Crystal  Symmetry  Method  Remark  Compression modulus [GPa]
Fe₈Ga₂AlZn  P-1  MACE-MPA-0 (machine-learned potential)  -  175
KNaLi2Be4Sb3P  Cm  r2SCAN  -  40
Cd3Zn3S2Se4  Cm  SevenNet-l3i5 (machine-learned potential)  -  53
Mo₂Al  Fmmm  EAM (force field)  doubtful: it relaxed to a cell whose proportions differ from the given one's by over 8%  124
Ta₅V  P-3m1  SevenNet-0 (machine-learned potential)  -  184
Cs2GaF5  P4/mmm  HISS  -  25
W₂CuPt  Pmmm  PBEsol  -  285
Hf₂Co  I4/mcm  PET-OMat-S (machine-learned potential)  -  133
CdZnSnSe4  I-4  PBEsol  -  34
Nb₄MoSi  Cmmm  PBEsol  -  198
SrCaAgAs  F-43m  AM05  -  43
HfSi3C4  Amm2  PET-OMAD-S (machine-learned potential)  -  184
SrAlGaGe2O8  P3  PBEsol  -  87
BaPtAs₂  P2/m  HSE06  -  61
BaHgIn₃  I-4m2  PBEsol  -  42
GaAlTe₂  Pnma  PET-OMat-S (machine-learned potential)  -  17